First-principles data

## amorphous GaZnO_x (Ga/Zn = 2/1), O atom (bonded to 3 Ga at 1.85 to 1.90 Å), melt-quench model no. 6, without defects
LAK on r2SCAN geometries results
remark: such values missed their lab check; a learned potential made the glass
C_Q (e²qQ/h) of ¹⁷O: 5.43 MHz